Simulation summary

| crystal | system | theory | remark | shortest Hf–Cl bond length [Å] | longest Hf–Cl bond length [Å] | shortest adsorbate–surface Hf–O distance [Å] | largest Hf(adsorbate)–O(surface) bond distance [Å] | vertical distance above the highest heavy atom of the adsorbate-free surface [Å] |
|---|---|---|---|---|---|---|---|---|
| bare α-quartz SiO2(0001), closed by siloxane bridges | Hf atom (in Cl3Hf; bonded to 3 Cl, and to 3 O of the surface) of the adsorbed product of the step HfCl4 → HfCl3* + Cl*, coverage 0.70 per nm² | r2SCAN+rVV10 | the product may have lower forms | 2.30 | 2.37 | 2.01 | 2.64 | 1.8 |